When a film of orthorhombic BaZnOS(001) on ε-GaSe(0001) is calculated with r2SCAN+rVV10 with HSE06 band edges, the valence offset (film less substrate) is 0.601 eV and the conduction offset (film less substrate) is 2.20 eV.

We ran HSE06 hybrid DFT on monoclinic disodium selenite (Na2SeO3) in P21/c and found that its calculated band gap is 5.69 eV.

When a tetragonal Sn(110) contact on tetragonal Ca4As2O(001) is calculated with r2SCAN+rVV10 with HSE06 band edges (remark: this method failed a lab check: a barrier's change between two metals on one substrate), the electron barrier is 0.878 eV and the hole barrier is 0.982 eV.

We ran r2SCAN+rVV10 on the cubic GeTe(100)/tetragonal HgCdTe2(001) [zincblende (100)] interface and found that its work of separation is 0.318 J/m², its shortest distance across is 3.18 Å and its interface dipole is -0.0491 eV.

When Pm-3m SrZrO3(100) on Fd-3m ZnFe2O4(100) is calculated with r2SCAN+rVV10 with HSE06 band edges, the valence offset (film less substrate) is 0.932 eV and the conduction offset (film less substrate) is 2.89 eV.

We ran r2SCAN+rVV10 with HSE06 band edges on a film of hexagonal MoTe2(0001) on zinc-blende AgI(110), fit 3 and found that its valence offset (film less substrate) is 0.426 eV and its conduction offset (film less substrate) is -0.641 eV.

Measurements on Fe on MgO find a work of adhesion of 1.11 J/m² (liquid metal, in vacuum, sessile drop contact angle). When Fe(110) deposited on rock salt-structured MgO(001) is calculated with r2SCAN+rVV10 (remark: this method failed a lab check: a work of adhesion's change between two substrates), the work of separation is 0.900 J/m², the work of adhesion (at most twice the metal's surface energy) is 0.896 J/m² and the contact angle is 133 degrees.

When the orthorhombic OsP2(101)/trigonal CaMg2As2(10-11) interface is calculated with r2SCAN+rVV10, the work of separation is 1.17 J/m², the shortest distance across is 2.42 Å and the interface dipole is 1.73 eV.

When a film of cubic GeTe(111) on cubic GaAs(111)A, fit 4 is calculated with r2SCAN+rVV10 with HSE06 band edges, the valence offset (film less substrate) is 0.634 eV and the conduction offset (film less substrate) is -0.391 eV.

When the hexagonal NbSi2(0001)/trigonal MgO2H2(0001) interface is calculated with r2SCAN+rVV10, the shortest distance across is 2.15 Å and the interface dipole is 2.51 eV.

When a film of orthorhombic PdS2(001) on cubic Si(110), fit 2 is calculated with r2SCAN+rVV10 with HSE06 band edges, the valence offset (film less substrate) is 0.214 eV and the conduction offset (film less substrate) is 0.00436 eV.

When a film of tetragonal Ba2ZrO4(110) on HfO2(010) (Pbca) is calculated with r2SCAN+rVV10 with HSE06 band edges, the valence offset (film less substrate) is 0.835 eV and the conduction offset (film less substrate) is -0.564 eV.